Calculated properties

formula & system & functional & remark & electron affinity χ [eV] \\
\hline
Cd1 Cl4 Mg1 & 2D sheet & HSE06 & - & 3.02 \\
GaS & sheet, on the lattice of GaSe & PBE & - & 4.74 \\
I3 Sb1 & 2D sheet, biaxial in-plane strain ε = -0.8% & PBEsol & - & 3.87 \\
Sb2 Sn1 Te4 & 2D sheet, biaxial in-plane strain ε = +1.2% & r2SCAN & - & 4.42 \\
Cl1 Sc1 Te1 & 2D sheet, uniaxially strained by -1% along a shortest lattice vector & r2SCAN & - & 4.92 \\
BiSbS3 & sheet, on the lattice of BiSbSe3 & HSE06 & doubtful & 5.58 \\
Bi1 Sb1 Se1 Te2 & 2D sheet, biaxial in-plane strain ε = +1% & PBE & doubtful & 4.71 \\
Cl6 Fe1 Sc1 & 2D sheet, biaxial in-plane strain ε = +2% & HSE06 & - & 5.62 \\